{"formula": "Co1 Ga1 Hf1 Ru1", "sg": "F-43m", "xc": "r²SCAN", "crystal density [g/cc]": 11.89, "energy above the lowest-energy combination of other phases [meV/atom]": 18, "cohesive energy per atom [eV per atom]": 5.60, "total DOS at the Fermi energy [per eV per atom]": 0.08}
{"formula": "Fe3NiAl4", "sg": "Pmma", "case": "(101) surface", "xc": "r²SCAN", "E_surf [J/m²]": 2.22}
{"formula": "B3 La1 N4", "sg": "P-62c", "xc": "the study of doping limits (r²SCAN, against HSE06's band edges)", "E_pin(p-type) − E_VBM [eV]": 0.88, "n-type Fermi-level pinning position below the conduction band edge [eV]": -0.06, "max(n-type doping limit below CBM, p-type doping limit above VBM) [eV]": 0.88}
{"formula": "SnSi7", "sg": "Cmcm", "xc": "r²SCAN+rVV10", "bulk modulus B [GPa]": 87}
{"formula": "Co1 Ga4 K1", "sg": "Pmma", "xc": "r²SCAN+rVV10", "magnetization M [μB/atom]": 0.00}
{"formula": "ScHfOs2", "sg": "Fm-3m", "xc": "GGA-PBEsol", "atomic volume [Å3/atom]": 16.4}
{"formula": "TiIr2", "sg": "Cmcm", "xc": "r²SCAN", "crystal density [g/cc]": 16.29, "energy above the lowest-energy combination of other phases [meV/atom]": 226, "cohesive energy per atom [eV per atom]": 6.92, "total DOS at the Fermi energy [per eV per atom]": 0.94}
{"formula": "Sc2O2S", "sg": "P21/m", "xc": "r²SCAN", "formation enthalpy [eV per atom]": -3.28, "experimental value": "Sc2O2S (hexagonal, P63/mmc): formation enthalpy = -3.789 eV/atom (298 K)"}
{"formula": "Au2InAl2Sn", "sg": "P-4m2", "xc": "r²SCAN", "bulk modulus B [GPa]": 89}
{"formula": "Al5 Ga1 In5 S17 Sc1 Te1", "sg": "P1", "xc": "HSE", "formation enthalpy [eV per atom]": -0.99}
{"formula": "Pt4 Si1(131) surface", "sg": "Cmmm", "xc": "LDA", "E_surf [J/m²]": 1.89}
{"formula": "Hg2SiO4", "sg": "Fddd", "xc": "r²SCAN", "formation enthalpy [eV per atom]": -1.51}
{"formula": "Co6 Cs1 Ge8", "sg": "P6/mmm", "xc": "r²SCAN", "formation enthalpy [eV per atom]": -0.04}
{"formula": "Y2MgSe4", "sg": "Fd-3m", "xc": "r²SCAN", "atomic volume [Å3/atom]": 28.1}
{"formula": "HfSnO4", "sg": "P2/c", "xc": "HSE", "magnetization M [μB/atom]": 0.00}
{"formula": "C2 K2 N2 Ni1", "sg": "P42/mnm", "xc": "r²SCAN+rVV10", "crystal density [g/cc]": 2.09, "energy above the lowest-energy combination of other phases [meV/atom]": 204, "cohesive energy per atom [eV per atom]": 4.79}
{"formula": "K2 Na13(101) surface", "sg": "P42/mnm", "xc": "r²SCAN", "E_vac − EF [eV]": 2.47}
{"formula": "N3 Y1 Zr2", "sg": "P-3m1", "xc": "r²SCAN", "bulk modulus B [GPa]": 230}
{"formula": "Gd1 O28 Sn2 Ta1 V8", "sg": "P-1", "xc": "r²SCANh", "remark": "the magnetic order is undecided", "largest atom-resolved magnetic moment [μB]": 6.87, "magnetisation μ0M [T]": 0.12, "energy advantage of parallel spin alignment over the best alternative arrangement [meV per magnetic atom]": 0.0}
{"formula": "Li2Ni2Al3", "sg": "I4/mmm", "xc": "r²SCAN", "atomic volume [Å3/atom]": 13.6}
{"formula": "Cu1 Te4 Tl2 V1", "sg": "Fddd", "case": "neutral copper vacancy, copper-rich environment", "xc": "r²SCAN+rVV10", "E_f [eV]": 1.00}
{"formula": "As2 Ga1 Ru3", "sg": "P212121", "xc": "r²SCAN+rVV10", "magnetization M [μB/atom]": 0.17}
{"formula": "As1 Ga2 Ge9 Ta6", "sg": "C2", "xc": "r²SCAN", "energy above the lowest-energy combination of other phases [meV/atom]": 48, "cohesive energy per atom [eV per atom]": 5.30, "total DOS at the Fermi energy [per eV per atom]": 0.34}
{"formula": "HfIr", "sg": "Cmcm", "xc": "r²SCAN", "formation enthalpy [eV per atom]": -1.00, "experimental value": "HfIr (phase not stated): formation enthalpy = -196.1 kJ/mol (crystal structure not reported)"}
{"formula": "orthorhombic scandium molybdate", "xc": "r²SCAN+U", "magnetization M [μB/atom]": 0.00}
{"formula": "Ba2 Nb4 O7", "sg": "P4/mmm", "xc": "r²SCAN", "calculated band-gap energy [eV]": 0.00}
{"formula": "potassium tellurite", "sg": "P-3", "xc": "r²SCAN+rVV10", "crystal density [g/cc]": 3.60, "energy above the lowest-energy combination of other phases [meV/atom]": 7, "cohesive energy per atom [eV per atom]": 3.82}
{"formula": "Ge1 S5 Sc5", "sg": "C2/m", "xc": "r²SCAN", "degree of elongation of the equilibrium particle shape": 1.02, "flatness of the equilibrium crystal habit": 1.1, "surface area fraction of the dominant form on the equilibrium crystal shape [%]": 36, "area-weighted mean surface energy from the Wulff construction [J/m²]": 0.67, "E_form (5 nm NP) [eV per atom]": -1.855, "equilibrium crystal shape (ECS) sphericity Ψ": 0.82}
{"formula": "MnFe5Al2", "sg": "P-4m2", "xc": "r²SCAN", "atomic volume [Å3/atom]": 12.5}
{"formula": "Co1 Pd1(010) surface", "sg": "Cmcm", "xc": "RPBE", "E_vac − EF [eV]": 4.56}
{"formula": "HfTaSi", "sg": "P-62m", "case": "(20-21) surface", "xc": "r²SCAN", "E_surf [J/m²]": 2.36}
{"formula": "Be2 Cd1 Te4 Zn1", "sg": "Pmn21", "xc": "r²SCAN+rVV10", "crystal density [g/cc]": 5.51, "energy above the lowest-energy combination of other phases [meV/atom]": 31, "cohesive energy per atom [eV per atom]": 3.05}